Calculated properties

B3LYP-D4/C-PCM run on the second intermediate in the aqueous cleavage of the Ga-O bond of Ga(OH)2(H2O)-OSi(OH)3 (a cluster model of a silicate of Ga) by H3PO4, 3 further explicit waters, etchant at 1 mol/L, a path on which the metal first binds the new group; at this point: with the bond whole and a new group other than water on the metal finished: Ga–O(leaving group) distance = 1.883 angstrom
hybrid DFT (HSE06) run on monoclinic zirconia in #14, Tc_Zr center, charge 0, spin 3/2, about C1 symmetry finished: total net spin on oxygen atoms = 0.50 electrons, total net spin on technetium atoms = 2.45 electrons, total net spin on zirconium atoms = 0.05 electrons
binary-encounter-Bethe (BEB) theory on G0W0 levels//ωB97X-D3(BJ) run on gaseous AlMe2(OSiMe3), name: dimethyl(trimethylsiloxo)aluminium (remark: not checked against measurements) finished: electron energy at the ionization cross section maximum = 70 eV
HSE06 ΔSCF on r2SCAN+rVV10 geometries run on hydroxylated wurtzite ZnO(10-10), with 3.0 terminal OH, 3.0 bridging OH and 3.0 H2O per nm² of surface, Cl atom (in Cl3Ti; bonded to Ti; one of 3 alike) of the adsorbed product of the step O-H* + TiCl4 → O-TiCl3* + HCl, coverage 0.75 per nm² (remark: not checked against measurements; the product may have lower forms) finished: Cl 2p3/2 XPS chemical shift referenced to the Cl atom bonded to Ti in the free TiCl4 molecule = -3.47 eV